DFT results

[PBE0-D3(BJ)] gaseous Zn(CF3)2: molecular dipole moment = 0.00 D, HOMO eigenvalue = -8.76 eV, calculated HOMO/LUMO gap, ΔE_H-L = 7.30 eV, zero-point vibrational energy = 70.4 kJ mol⁻¹, S⦵(298 K) = 403 J/(mol K), calculated harmonic wavenumber of the strongest IR absorption band = 1102 cm^-1
[ωB97M-V without VV10//ωB97X-D3(BJ)] gaseous Zr(NMe2)2, name: bis(dimethylamido)zirconium (remark: a ground state's spin is unsure; spin-contaminated): electric dipole moment = 0.54 D
[rev-vdW-DF2] gaseous Al2(NEt2)2(tBu)2Cl2, from the crystal with space group P-1, 1 formula unit per primitive cell, hypothetical packing copied from the Ga analogue: electric dipole moment = 0.00 D, average Al–Cl bond length = 2.170 Å, average Al–C bond length = 2.001 Å, average Al–N bond length = 1.983 Å
[ωB97M-V without VV10//ωB97X-D3(BJ)] gaseous Sb(vinyl)2, name: divinylantimony: electric dipole moment = 0.54 D
[scalar-relativistic r2SCAN] isolated neutral Rb–Xe diatomic system, lowest-energy state found, μ > 0 for Xe(δ+) polarity: μ at 0.7 Å separation = -1.50 D, μ at 0.8 Å separation = -0.94 D, μ at 0.9 Å separation = -0.77 D, μ at 1 Å separation = -0.81 D, μ at 1.1 Å separation = 0.84 D, μ at 1.2 Å separation = 0.55 D
[ωB97M-V without VV10//ωB97X-D3(BJ)] gaseous C2F4, name: tetrafluoroethylene: electric dipole moment = 0.00 D, mean static electronic polarizability ⟨α⟩ = 4.42 Å^3
[ωB97M-V without VV10//ωB97X-D3(BJ)] gaseous SiH3(tBu), name: (tert-butyl)silane: electric dipole moment = 0.81 D
[PBE0-D3(BJ)] gaseous [CuMe]2: molecular dipole moment = 4.53 D, HOMO eigenvalue = -5.81 eV, calculated HOMO/LUMO gap, ΔE_H-L = 3.44 eV, zero-point vibrational energy = 184.6 kJ mol⁻¹, S⦵(298 K) = 372 J/(mol K), calculated harmonic wavenumber of the strongest IR absorption band = 3015 cm^-1
[ωB97M-V without VV10//ωB97X-D3(BJ)] gaseous As(SH)3, name: tris(sulfanyl)arsine: electric dipole moment = 2.21 D
[ωB97M-V without VV10//ωB97X-D3(BJ)] gaseous BMeCl2, name: dichloro(methyl)borane: electric dipole moment = 1.40 D
[PBE0-D3(BJ)] gaseous AlH3(N(CH3)3): μ = 5.14 D, energy of the highest occupied molecular orbital (HOMO) = -7.35 eV, calculated energy gap between the HOMO and LUMO = 6.91 eV, ZPE = 377.9 kJ mol⁻¹, standard absolute entropy, 298 K = 344 J/(mol K)
[ωB97M-V without VV10//ωB97X-D3(BJ)] gaseous Re(OH)4, name: tetrahydroxorhenium: electric dipole moment = 0.00 D
[ωB97M-V without VV10//ωB97X-D3(BJ)] gaseous SnMe2F, name: fluorodimethyltin: electric dipole moment = 3.14 D
[scalar-relativistic r2SCAN] an isolated pair of neutral Ar and Te atoms, lowest electronic state found, positive if the Te end is positive: μ at 3.25 Å separation = -0.47 D, μ at 3.5 Å separation = -0.28 D
[scalar-relativistic r2SCAN] isolated neutral Cs–Lu diatomic system, lowest-energy state found, μ > 0 for Lu(δ+) polarity: μ at 2.6 Å separation = -4.87 D, μ at 2.8 Å separation = -5.26 D, μ at 3 Å separation = -5.52 D, μ at 3.25 Å separation = -5.87 D
[ωB97M-V without VV10//ωB97X-D3(BJ)] gaseous Ni(dmap)2, name: bis(1-dimethylamino-2-propoxo)nickel: electric dipole moment = 0.50 D
[ωB97M-V without VV10//ωB97X-D3(BJ)] gaseous AsMe2(NCO), name: (isocyanato)dimethylarsine: electric dipole moment = 3.53 D
[PBE0-D3(BJ)] gaseous InMe3(SMe2): molecular dipole moment = 3.55 D, HOMO eigenvalue = -6.55 eV, calculated HOMO/LUMO gap, ΔE_H-L = 6.15 eV, zero-point vibrational energy = 480.1 kJ mol⁻¹, S⦵(298 K) = 513 J/(mol K), calculated harmonic wavenumber of the strongest IR absorption band = 698 cm^-1
[ωB97X-D3(BJ)] gaseous MoO2BrCl: electric dipole moment = 1.15 D
[ωB97M-V without VV10//ωB97X-D3(BJ)] gaseous HfCl(OH), name: chloro(hydroxo)hafnium (remark: the spin-orbit correction may lower a closed shell slightly too much): electric dipole moment = 2.71 D
[ωB97X-D3(BJ)] gaseous Si(OH)3(Si(OH)3): electric dipole moment = 0.12 D
[ωB97M-V without VV10//ωB97X-D3(BJ)] gaseous ZrF4(NMe3), name: tetrafluoro(trimethylamine)zirconium: electric dipole moment = 5.55 D
[PBE0-D3(BJ)] gaseous CuCl(py), py: pyridine: molecular dipole moment = 10.24 D, HOMO eigenvalue = -6.51 eV, calculated HOMO/LUMO gap, ΔE_H-L = 4.24 eV, zero-point vibrational energy = 243.1 kJ mol⁻¹, S⦵(298 K) = 368 J/(mol K), calculated harmonic wavenumber of the strongest IR absorption band = 716 cm^-1
[rev-vdW-DF2] gaseous GaI3, the monomer of Ga2I6, from the crystal with space group P21/c, 2 formula units per primitive cell: electric dipole moment = 0.00 D, lowest normal-mode frequency (harmonic) = 57 cm^-1
[ωB97M-V without VV10//ωB97X-D3(BJ)] gaseous AlCl2(NMe3), name: dichloro(trimethylamine)aluminium: electric dipole moment = 6.43 D
[ωB97M-V without VV10//ωB97X-D3(BJ)] gaseous CoBr, name: cobalt monobromide: electric dipole moment = 5.07 D
[PBE0-D3(BJ)] gaseous Co(tfac)3, tfac: trifluoroacetylacetonato: molecular dipole moment = 3.73 D, HOMO eigenvalue = -7.25 eV, calculated HOMO/LUMO gap, ΔE_H-L = 5.09 eV, zero-point vibrational energy = 720.7 kJ mol⁻¹, S⦵(298 K) = 813 J/(mol K), calculated harmonic wavenumber of the strongest IR absorption band = 1681 cm^-1
[PBE0-D3(BJ)] gaseous Ti(OMe)3(OtBu): molecular dipole moment = 0.31 D, HOMO eigenvalue = -7.59 eV, calculated HOMO/LUMO gap, ΔE_H-L = 7.09 eV, zero-point vibrational energy = 657.5 kJ mol⁻¹, S⦵(298 K) = 599 J/(mol K), calculated harmonic wavenumber of the strongest IR absorption band = 1191 cm^-1
[PBE0-D3(BJ)] gaseous InI2: molecular dipole moment = 1.86 D, HOMO eigenvalue = -6.52 eV, calculated HOMO/LUMO gap, ΔE_H-L = 2.24 eV, zero-point vibrational energy = 2.4 kJ mol⁻¹, S⦵(298 K) = 348 J/(mol K), calculated harmonic wavenumber of the strongest IR absorption band = 202 cm^-1
[scalar-relativistic r2SCAN] isolated neutral Zn–In diatomic system, lowest-energy state found, μ > 0 for In(δ+) polarity: μ at 1.3 Å separation = 0.10 D, μ at 1.4 Å separation = 0.07 D, μ at 1.5 Å separation = 0.00 D, μ at 1.6 Å separation = -0.11 D, μ at 1.8 Å separation = -0.21 D, μ at 2 Å separation = -0.25 D
[ωB97M-V without VV10//ωB97X-D3(BJ)] gaseous Ir(EtCp)2, name: bis(ethylcyclopentadienyl)iridium: electric dipole moment = 0.50 D
[scalar-relativistic r2SCAN] an isolated pair of neutral Sr and Sb atoms, lowest electronic state found, positive if the Sb end is positive: μ at 2.2 Å separation = -6.80 D, μ at 2.4 Å separation = -8.61 D, μ at 2.6 Å separation = -7.27 D, μ at 2.8 Å separation = -7.80 D